{"compound": "non-crystalline SiO2 with 4.1 surface OH groups per square nanometer", "system": "reaction O-H* + HfCp(NMe2)3 → O-Hf(C5H5)(NMe2)2* + HNMe2 (HfCp(NMe2)3 = (cyclopentadienyl)tris(dimethylamido)hafnium) at a full inhibitor layer of 1,2,4-triazole (bound by triazole + OH* → C2H2N3* + H2O; 3.4 per nm²), less one molecule per cell,, 1.45 nm² slab cell, gas phase at 10 Pa", "method": "transition-state theory on r2SCAN+rVV10", "remark": "not checked against measurements; from a constrained structure, not a true saddle; one patch of a glass that a learned potential made; the slab has a lower form; with estimated vibrations", "log10 of the net rate per site in s⁻¹, ignoring competing reactions (150 °C)": -0.5, "log10 of the net rate per site in s⁻¹, ignoring competing reactions (250 °C)": -1.4, "log10 of the net rate per site in s⁻¹, ignoring competing reactions (350 °C)": -2.0}